[r2SCAN] (112̄0) CoAgCu surface (P3m1, no. 156), 6.6 Å film (remark: not the ground state; doubtful: it includes the strain energy of another functional's geometry): surface energy = 1.28 J/m²
[r²SCAN+D3(BJ)-ATM] stishovite (silicon(IV) oxide) (P4₂/mnm, no. 136), Al-on-Si substitution (AlSi), 1 in 8: substitution energy = 1.16 eV
[PBEsol] LiLu2Pt (Fm-3m): energy of formation = -0.69 eV per atom
[LDA] Rb2PbCl6 (Fm-3m), Bi substituting for Pb, 1 in 4 (remark: doubtful: the moment doesn't fit the electron count, so bands are partly filled on this k-mesh): net spin moment of the cell = 0.723 μB, largest spin moment on one atom = 0.105 μB